DFT results

gas-phase reaction SnH3(OEt) → SnH2(OEt) + H by ωB97M-V//PBE0-D3(BJ) -> bond dissociation enthalpy at 298 K 309.0 kJ/mol, Gibbs energy of reaction at 298 K and 1 bar 273 kJ/mol, Gibbs energy of reaction at 500 K and 1 bar 248 kJ/mol, Gibbs energy of reaction at 700 K and 1 bar 222 kJ/mol
gas-phase reaction ReI4 → ReI3 + I by a collision-limit estimate on ωB97M(2)//PBE0-D3(BJ) (remark: not checked against measurements; a ground state's spin is unsure) -> log10 of an upper bound on the high-pressure rate constant in s⁻¹ (200 °C) -6.9, log10 of an upper bound on the high-pressure rate constant in s⁻¹ (300 °C) -2.7, log10 of an upper bound on the high-pressure rate constant in s⁻¹ (400 °C) 0.3
amorphous Ga-Zn oxide (Ga:Zn = 1:1), Ga atom (bonded to 4 O; 3.87 Å from the defect) at interstitial H (charge -1; as H on metal; nearest metals Zn at 1.6 Å, Ga at 2.2 Å, Ga at 2.4 Å, Ga at 2.9 Å and Ga at 3.0 Å) by LAK on r2SCAN geometries (remark: such values missed their lab check; a learned potential made the glass; usually not the lowest form at this charge) -> quadrupole coupling C_Q of ⁷¹Ga 8.2 MHz
borosilicate glass with four B to 15 Si (modelled as Si30B8O72), one Ar atom, at one cell's lowest site, centred 3.3 Å from the nearest atom of the undisturbed glass, closest contact Ar to B 3.33 Å by rev-vdW-DF2 on r2SCAN+rVV10 geometries (remark: not checked against measurements; the glass is a bond-switching model) -> solution energy (from the free gas, negative if bound) -0.25 eV
near-interfacial oxygen vacancy in the HfSiO4/Si(001) system, 0.4 Å inside amorphous HfSiO4 from interface 1 between HfSiO4 and the upper (001) surface of Si, site with 1 Hf + 1 Si coordination by HSE (remark: one site in one model; a lower structure may be missing; this method missed its lab check) -> effective correlation energy U (charge +1) -0.01 eV
Ir(111) substrate with a pseudomorphic W coating by RPBE (remark: the same calculation in r2SCAN+rVV10 missed its lab check on wetting) -> energy per atom to add monolayer 1 from the unstrained bulk metal (negative if it wets) 0.21 eV, energy per atom to add monolayer 2 from the unstrained bulk metal 0.35 eV, energy per atom to add monolayer 3 from the unstrained bulk metal 0.44 eV, change in surface energy from the first monolayer, against the bulk metal 0.52 J/m², binding energy per atom of the first monolayer against free atoms (positive if bound) 7.44 eV, energy per atom to bury the first monolayer under the substrate's top layer -0.99 eV
wurtzite Al0.83Sc0.17N doped with 12.5% La on the cation sites, cell and ions relaxed to zero stress, single Al34Sc8La6N48 SQS cell by GGA-PBEsol (remark: the same calculation in r2SCAN+rVV10 missed its lab check) -> electromechanical coupling kt² 13.7 %
AlN [P6_3mc], beryllium on an aluminum site at an I2-type (0001) stacking fault, charge state -1 by r²SCAN (remark: not checked against measurements) -> segregation energy (on the site nearest the fault plane, negative if bound, from the side of the polar fault on which the guest's energy is lower) 0.312 eV, segregation energy (on the lowest site near the fault, negative if bound, from the side of the polar fault on which the guest's energy is lower) 0.052 eV
gas-phase dissociative ionization e⁻ + InMe(NCO) → InMe + NCO⁺ + 2 e⁻ by B2GP-PLYP-D3(BJ)//ωB97X-D3(BJ) (remark: not checked against measurements) -> thermochemical threshold energy at 0 K 14.41 eV
alpha-Al2O3 [R-3c], F on O's site next to a vacancy of Al, in its lowest form at each charge by r²SCAN (remark: not checked against measurements) -> lowest principal value of the elastic dipole (positive if it expands the crystal) (charge -2, Fermi level at the valence band top) 0.7 eV, middle principal value of the elastic dipole (positive if it expands the crystal) (charge -2, Fermi level at the valence band top) 9.5 eV, highest principal value of the elastic dipole (positive if it expands the crystal) (charge -2, Fermi level at the valence band top) 11.0 eV
the gas-phase dissociative electron attachment e⁻ + (SiH3)2O → SiH2(OSiH3) + H⁻ by ωB97M-V//ωB97X-D3(BJ) (remark: not checked against measurements) -> thermochemical threshold energy at 0 K 3.21 eV
polar orthorhombic (Pca21) Hf0.5Zr0.5O2 with Gd on 6.25% of the cation sites and compensating vacancies on 1.56% of the O sites, (111) film at -1% biaxial strain, one quasi-random Hf15Zr15Gd2O63 cell, uniform polarization reversal with oxygen crossing the cation planes, through Pbcm by r2SCAN+rVV10 (remark: not checked against measurements) -> switching barrier 137.2 meV per formula unit, energy of the reversed state relative to the start, with the dopants left in place 6.7 meV per formula unit, spontaneous polarization (half the charge switched along c) 65.1 μC/cm², spontaneous polarization (normal to the film) 38.3 μC/cm²
low-density amorphous InGaZnO4 (5.53 g/cm³), O atom (bonded to 1 In, 1 Ga and 2 Zn; to 1 In and 2 Ga without the defect; 2.90 Å from the defect) at interstitial H (charge -1; as a hydroxyl; nearest metals Zn at 2.4 Å, Ga at 2.5 Å, In at 2.5 Å, In at 2.8 Å and Ga at 3.2 Å) by r²SCAN (remark: such values missed their lab check; a learned potential made the glass; metals trap two of the electrons, and in HSE06 such forms are almost never as stable as charge +1; includes a lasting rearrangement of the glass; the sign means little, as η is near 1) -> quadrupole coupling C_Q of ¹⁷O -2.13 MHz, field-gradient asymmetry η 0.90
perovskite SrTiO3 supercell of 4 formula units with 2 Sr replaced by Gd and another 1 Sr removed, configuration: lowest-energy found, stress: none, space group: Pm, axes: pseudocubic (a ≤ b ≤ c) by r2SCAN+rVV10 (remark: not checked against measurements) -> lattice constant a 3.799 Å, lattice constant b 3.833 Å, lattice constant c 3.858 Å, volume per formula unit 56.16 Å³, mean bond angle at the anions that join octahedra 154.7 degrees, largest deviation of a cell angle from 90° 0.9 degrees
bond scission in adsorbed CH2N yielding CH2* + N* on the Hf/N termination of HfN(100) by RPBE//rev-vdW-DF2 (remark: not checked against measurements; the program warned about an electronic state) -> reaction energy (each species adsorbed separately) 1.28 eV
diffusion of the Ni vacancy in bulk CsCl-type NiAl by r²SCAN (remark: not checked against measurements) -> migration barrier 2.79 eV
gas-phase ion-pair dissociation e⁻ + FeCl(CO) → Fe(CO)⁺ + Cl⁻ + e⁻ by CCSD(T)//ωB97X-D3(BJ) (remark: not checked against measurements) -> thermochemical threshold energy at 0 K 8.10 eV
Si nitride Si-N bond cleavage by HF + H3O⁺ (Si(NH2)(OH)2-NH2 cluster, water as solvent), associative reaction path, 1 M etchant as a preformed complex, 3 added explicit waters by ωB97M-V/SMD//B3LYP-D4 (remark: this method missed its lab check) -> Gibbs energy of the third intermediate relative to the separated reactants (adduct, 25 °C) -102.7 kJ/mol, Gibbs energy of the fourth transition state relative to the separated reactants (Si-O breaks, 25 °C) -92.7 kJ/mol, Gibbs energy of the fourth intermediate relative to the separated reactants (adduct, 25 °C) -116.5 kJ/mol, Gibbs energy of the fifth transition state relative to the separated reactants (Si-N breaks and H transfer, 25 °C) -68.3 kJ/mol, Gibbs energy of the product complex relative to the separated reactants (25 °C) -155.6 kJ/mol
gaseous RhCp(NCMe), name: (acetonitrile)(cyclopentadienyl)rhodium by binary-encounter-Bethe (BEB) theory on Hartree-Fock orbitals with an ωB97M-V threshold (remark: not checked against measurements; Hartree-Fock's electronic state may differ from DFT's) -> peak total electron-impact ionization cross section 24.4 Å², electron energy at the peak of the ionization cross section 74 eV
pristine Ru(0001), surface Ru atom (bonded to 9 Ru, and to Cl of the adsorbate; level with the adsorbate-free surface's top heavy atom; one of 3 alike) beside reacted AlMe2Cl (split into CH3Al (on Ru), CH3 (on Ru) and Cl (on Ru)), θ = 0.99 nm⁻² by RPBE ΔSCF on r2SCAN+rVV10 geometries (remark: its lab check passed, but had no case like this; other products may be lower) -> core-level Ru 3d5/2 binding energy (from the Fermi level, calibrated to one measured line) 279.76 eV, core-level Ru 3d5/2 binding-energy shift (relative to the substrate's own line) -0.23 eV
amorphous In-Ga-Zn oxide (In:Ga:Zn = 2:3:1), O atom (bonded to 3 Ga; 3.09 Å from the defect) at interstitial H (charge -1; as H on metal; nearest metals Ga at 1.8 Å, In at 2.0 Å, Ga at 2.8 Å, Ga at 3.0 Å and Ga at 3.2 Å) by HSE06 on r2SCAN geometries (remark: such values missed their lab check; a learned potential made the glass; usually not the lowest form at this charge) -> quadrupole coupling C_Q of ¹⁷O 5.60 MHz
gaseous InCl2(dmp), name: dichloro(3-dimethylaminopropyl)indium by ωB97X-D3(BJ) -> Cl-In-Cl angle 111 degrees, Cl-In-N angle 102 degrees
a free-standing (010) film of 10 cation layers cut from β (C2/m) Ga2O3, indexed on a 12.2 × 3.0 × 5.8 Å cell, with 2 NH3 taken up on each face per 69 Å² cell by r2SCAN+rVV10 (remark: not checked against measurements) -> change from the bulk in the spacing between cation layers 1 and 2 (counted from the surface, mean of both faces) -12.6 %, change from the bulk in the spacing between cation layers 2 and 3 (counted from the surface, mean of both faces) 8.1 %, change from the bulk in the spacing between cation layers 3 and 4 (counted from the surface, mean of both faces) -3.2 %, change from the bulk in the spacing between cation layers 4 and 5 (counted from the surface, mean of both faces) 2.2 %, change from the bulk in the spacing between cation layers 5 and 6 (counted from the surface, mean of both faces) -1.7 %
Si–O bond cleavage in Si(OSiH3)2(OH)-OSiH3 (SiO2 cluster model) by HF with HCl in aqueous solution, associative reaction path, 1 M etchant as a preformed complex, 3 added explicit waters by B3LYP-D4/C-PCM (remark: this method missed its lab check) -> Gibbs energy rise at 25 °C (between the two points that set ωB97M-V's barrier) 74.1 kJ/mol